First-principles data

When interstitial-type H defect near the boundary of non-crystalline HfO₂ on non-crystalline In₃GaZn₂O₈ (3.0 Å into the amorphous In3GaZn2O8 from interface 1, bonded to 1 O at charge +1, bonded to 1 Hf + 1 Zn at charge -1) is calculated with HISS (remark: one site in one model; one charge is only metastable; the same calculation in HSE06 missed its lab check), the (+1/0) charge transition level above the VBM of amorphous In₃GaZn₂O₈ is 5.89 eV.
We ran TASK on an O vacancy with added N near the interface of amorphous Al2O3 on amorphous In3GaZn2O8 (0.4 Å into the amorphous Al2O3 from interface 2) (remark: one site in one model; one charge is only metastable; includes a wider rearrangement of the stack; the same calculation in HSE06 missed its lab check) and found that its (+1/0) charge transition level above the VBM of amorphous In₃GaZn₂O₈ is -0.01 eV.